Al3V2 in C2/m, no. 12; PBEsol (remark: without LO-TO splitting); highest Γ-point phonon frequency 370 cm⁻¹
Ga4PtZn3 in P4/mmm, no. 123; PBEsol (remark: without LO-TO splitting); highest Γ-point phonon frequency 180 cm⁻¹
GaPtGe in F-43m, no. 216; r2SCAN (remark: without LO-TO splitting); highest Γ-point phonon frequency 163 cm⁻¹
SnFeRuZr in F-43m, no. 216, +1.6% [110] uniaxial strain; r2SCAN (remark: without LO-TO splitting); highest Γ-point phonon frequency 230 cm⁻¹
InPd in P63/mmc, no. 194, fixed AuIn cell; PBEsol (remark: without LO-TO splitting); highest Γ-point phonon frequency 173 cm⁻¹
AuSr2Sb in P4/mmm, no. 123; PBEsol (remark: without LO-TO splitting); highest Γ-point phonon frequency 149 cm⁻¹
Ga6P3As2Sb in Pmm2; r2SCAN (remark: without LO-TO splitting); highest Γ-point phonon frequency 366 cm⁻¹
Hg3Se2Te in P3m1; optPBE-vdW (remark: without LO-TO splitting); highest Γ-point phonon frequency 156 cm⁻¹
Cd3ZnSeTe3 in R3m; Stillinger-Weber (force field) (remark: without LO-TO splitting); highest Γ-point phonon frequency 287 cm⁻¹
HfTaF6 in Fm-3m; vdW-DF3-opt2 (remark: doubtful: a missing or small moment may come from starting with too little spin, or none; without LO-TO splitting); highest Γ-point phonon frequency 535 cm⁻¹
Mg6SO3Se2 in P1, no. 1; r2SCAN (remark: without LO-TO splitting); highest Γ-point phonon frequency 550 cm⁻¹
Mg2CdSTe2 in C222, no. 21; vdW-DF (remark: without LO-TO splitting); highest Γ-point phonon frequency 300 cm⁻¹
Al5In2Sb4As3 in R3m, no. 160; PBEsol (remark: without LO-TO splitting); highest Γ-point phonon frequency 361 cm⁻¹
ordered AlP0.2As0.8 in Imm2, no. 44; r2SCAN (remark: without LO-TO splitting); highest Γ-point phonon frequency 427 cm⁻¹
SrTlFCl2 in P21/m, no. 11; r²SCAN+rVV10 (remark: without LO-TO splitting); highest Γ-point phonon frequency 337 cm⁻¹
NiYSiN in P4/nmm, no. 129; PET-OMAD-S (machine-learned potential) (remark: without LO-TO splitting); highest Γ-point phonon frequency 801 cm⁻¹
RhNa2O2F in P-3m1, no. 164; PBEsol (remark: without LO-TO splitting); highest Γ-point phonon frequency 511 cm⁻¹
NiPt2Co in P2/m, no. 10, +2.4% equibiaxial strain in (001); r2SCAN (remark: without LO-TO splitting); highest Γ-point phonon frequency 233 cm⁻¹
HgCd2STe2 in Cm, no. 8; PBEsol (remark: without LO-TO splitting); highest Γ-point phonon frequency 257 cm⁻¹
AlAu8 in I4/mmm, no. 139; EAM (force field) (remark: without LO-TO splitting); highest Γ-point phonon frequency 208 cm⁻¹
ordered Mg0.5Zn0.5S in I-42d, no. 122, +3% [110] uniaxial strain; PET-OMat-S (machine-learned potential) (remark: without LO-TO splitting); highest Γ-point phonon frequency 329 cm⁻¹
ordered Cd0.5Zn0.5S0.75Te0.25 in P3m1, no. 156; r2SCAN (remark: without LO-TO splitting); highest Γ-point phonon frequency 323 cm⁻¹
OsOBr2 in Immm, no. 71, fixed OsOCl2 cell; HSE06+D3(BJ) (remark: without LO-TO splitting); highest Γ-point phonon frequency 908 cm⁻¹
Cu3PSSe3 in Cm, no. 8; r2SCAN (remark: without LO-TO splitting); highest Γ-point phonon frequency 406 cm⁻¹
ordered ZnGe0.5Si0.5N2 in I-4, no. 82; PBEsol (remark: without LO-TO splitting); highest Γ-point phonon frequency 818 cm⁻¹
ordered BaS0.25Se0.75 in Pmmm, no. 47; r2SCAN (remark: without LO-TO splitting); highest Γ-point phonon frequency 184 cm⁻¹
SrGeS2 in Pm, no. 6; PBEsol (remark: without LO-TO splitting); highest Γ-point phonon frequency 336 cm⁻¹
CaHOBr in P63mc, no. 186; HSE06 (remark: without LO-TO splitting); highest Γ-point phonon frequency 3779 cm⁻¹
GaRu2Cr in Fm-3m, no. 225, fixed CrMn2Ga cell; PBEsol (remark: without LO-TO splitting); highest Γ-point phonon frequency 308 cm⁻¹
double perovskite TaInBa2O6; r2SCAN (remark: without LO-TO splitting); highest Γ-point phonon frequency 817 cm⁻¹
LuScTi4Co6 in I4/mmm, at 2.5 GPa; r2SCAN (remark: without LO-TO splitting); highest Γ-point phonon frequency 327 cm⁻¹
B2 GaCo; PBEsol (remark: without LO-TO splitting); highest Γ-point phonon frequency 245 cm⁻¹